{"compound": "SrPd2InGe", "space_group": "P4/nmm", "method": "DFT-r2SCAN", "imaginary part of the dielectric constant due to interband transitions at 3 eV": 5.9, "imaginary part of the dielectric constant due to interband transitions at 5 eV": 6.0}
{"compound": "CuAlCOCl₄", "space_group": "P1̄, No. 2", "method": "r²SCAN+rVV10", "bulk modulus B [GPa]": 12}
{"compound": "CoTi(SO₄)₃", "space_group": "Cc, No. 9", "method": "r²SCAN+U", "energy above the convex hull [meV/atom]": 0.0, "density ρ [g cm⁻³]": 2.83}
{"compound": "W3FeB4", "space_group": "Pmm2", "method": "DFT-r2SCAN", "volume [Å³/atom]": 9.9}
{"compound": "FrFe(CO₃)₂", "space_group": "R3̄, No. 148", "method": "r²SCAN+U", "shortest C–O bond length [Å]": 1.28, "shortest Fe–O bond length [Å]": 2.02, "shortest Fr–O bond length [Å]": 3.12}
{"compound": "KNa₂InCl₆", "space_group": "R3, No. 146", "method": "DFT-HSE06", "theoretical minimum direct band gap [eV]": 5.31, "bandgap calculated with spin–orbit coupling (SOC) [eV]": 5.23}
{"compound": "La₃AlS₆", "space_group": "Cmc2₁, No. 36", "method": "r²SCAN+rVV10", "bulk modulus B [GPa]": 64}
{"compound": "SrTi2O5", "space_group": "Cmcm", "method": "DFT-HSE06", "theoretical energy band gap [eV]": 3.92}